At the rev-vdW-DF2 level, an AbbA BccB-stacked parallel GaSe bilayer (bottom-up stacking notation, uppercase anions, clamped-ion calculation in an external out-of-plane field D/ε0 (up is positive)) (remark: not checked against measurements) shows a calculated electronic band gap with a field of 2 V/nm applied of 1.327 eV. At the detailed balance with unit sticking on r2SCAN+rVV10//rev-vdW-DF2 level, SiF₃I on Si-terminated h-MoSi₂(10-11) (remark: the same calculation in rev-vdW-DF2 missed its lab check on binding energies) shows a lg(k_des/s⁻¹) at T = 200 °C of 12.8, a lg(k_des/s⁻¹) at T = 300 °C of 13.3 and a lg(k_des/s⁻¹) at T = 400 °C of 13.6. At the CCSD(T)//ωB97X-D3(BJ) level, the O⁻ + IrOCl⁺ ion-pair channel of gas-phase IrO₂Cl under electron impact (remark: not checked against measurements; some of this molecule's thresholds have a large triples correction) shows a thermochemical threshold at 0 K of 13.60 eV. According to rev-vdW-DF2//r2SCAN+rVV10, bare Ir(111) following chlorine adsorption, 7.9 × 10¹⁴ cm⁻² Cl added (periodic surface cell, 0.76 nm² in area) (remark: r2SCAN+rVV10 missed its lab check on level shifts) has a surface work function of 5.97 eV and a Δφ vs. the unmodified surface of 0.21 eV. According to r²SCAN, antisite nitrogen on the oxygen sublattice next to an interstitial hydrogen atom in disilicon dinitride oxide (space group Cmc2₁, orthorhombic) (charge 0, Cs symmetry, atom: the defect's N, with 1 H and 2 Si as neighbours) has an Einstein frequency along the stiffest axis (all other atoms fixed) of 1036 cm^-1, a single-atom vibrational frequency along the axis of intermediate stiffness with all other atoms frozen of 984 cm^-1 and an Einstein wavenumber along the softest principal axis (all other atoms fixed) of 313 cm^-1. At the r2SCAN+rVV10 level, pseudomorphic Fe on Re(0001) (2 monolayers) shows a workfunction of 4.37 eV, a minimum interatomic distance between the first monolayer and substrate Re of 2.63 Å, an average Bader charge of the first-layer atoms of 0.13 e, an abs(m_s) per atom in the topmost layer, Hirshfeld partitioning of 3.03 μB and a d-band centre of the outermost atomic layer, referenced to the Fermi energy of -1.28 eV. According to ωB97M-V//ωB97X-D3(BJ), gaseous SiF(OMe) (name: fluoro(methoxo)silicon) has an energy of the optimised cation relative to the vertically ionised molecule of -0.65 eV. At the rev-vdW-DF2 on r2SCAN+rVV10 geometries level, one Cs atom on a substrate-free 1H-MoSe₂ single layer with an isolated Se vacancy in the upper atomic plane of Se (remark: not checked against measurements) shows a penetration barrier from above, relative to the landing site of 9.26 eV and an energy barrier for penetration through the sheet from below, measured from the landing site of 8.79 eV.